Compound; System; Method; Remark; Result
fluorinated m-HfO2(-111) at a coverage of 18.3 F atoms nm⁻²; "surface Hf atom (bonded to 3 O, 4 F and H; 2.2 Å below the adsorbate-free surface's top heavy atom) beside intact adsorbed SiHMe3, adsorbate coverage of 0.76 per nm²"; HSE06 ΔSCF on r2SCAN+rVV10 geometries; "its lab check passed, but had no case like this; the surface is metastable, as it has a lower form; a bond of the surface opens; less sure for a transition metal in a compound"; ΔBE(Hf 4f7/2) vs. the substrate peak 0.86 eV
SiO2(101) (α-cristobalite, 4.9 single silanols/nm²); "band of the Si-O stretch of OH bonded to Si (mixed with the bend of OH bonded to Si; motion of the slab's own bonds; the lower in wavenumber of 2 such; one mode per cell) at the reacting site after the step O-SiMe3* + SiH2Cl2 → O-SiH2Cl* + SiMe3Cl (earlier: SiMe3(NMe2) binds at O-H and loses NMe2 as HNMe2), cell area 1.6 nm²"; r2SCAN+rVV10; "such values missed their lab check in r2SCAN+rVV10; the product may have lower forms"; harmonic frequency 895 1/cm
SiO2-covered 4H-SiC(11-20); "C atom (bonded to 3 Si at 1.77 to 1.79 Å; 2.1 Å from the defect's centre; 2.0 Å into the 4H-SiC from the interface) at a Si vacancy (charge -2; spin moment 2 μB; 3.8 Å into the 4H-SiC from the interface) in a stack"; DFT-HSE06; one small model of the interface; ground-state IAO charge of C -1.20 e
formerly bare GaN(10-10) after exchanging 3.0 N per nm² for F at 3 F per N; 0.99 nm² surface cell; HSE06//r2SCAN+rVV10; -; "E_HOMO of the slab's top half (vs. vacuum level) -9.72 eV; vacuum-referenced CBM projected on the upper half of the slab -5.83 eV"